Simulation summary

reduced-density amorphous InGaZnO4 (ρ = 4.75 g cm⁻³), In atom (bonded to 5 O; 3.66 Å from the defect) at interstitial H (charge -1; as a hydroxyl; nearest metals Zn at 2.4 Å, In at 2.7 Å, In at 2.8 Å, Zn at 2.9 Å and In at 2.9 Å); LAK on r²SCAN geometries (remark: such values missed their lab check, which had only other elements; a learned potential made the glass; metals trap two of the electrons, and in HSE06 such forms are almost never as stable as charge +1; includes a lasting rearrangement of the glass); ¹¹⁵In quadrupolar coupling constant C_Q 217 MHz
rearranged form of amorphous SiO2 with F, one impact of a neutral 50 eV Ar atom, incident along the normal, aimed at a point 0.1 Å from the middle of the widest gap between the top atoms, on a line that passes 1.84 Å from F 0.5 Å below the top and 1.56 Å from O 1.2 Å below the top, slab at 0 K, depths below the host's highest atom, negative above it; r²SCAN molecular dynamics (remark: one trajectory, not a mean; a learned potential made the glass); distance from the projectile to the nearest atom at 0.8 fs 3.25 Å; distance from the projectile to the nearest atom at 5 fs 2.74 Å; distance from the projectile to the nearest atom at 9.2 fs 2.30 Å; distance from the projectile to the nearest atom at 13.5 fs 2.02 Å; distance from the projectile to the nearest atom at 17.9 fs 1.86 Å; distance from the projectile to the nearest atom at 22.5 fs 1.95 Å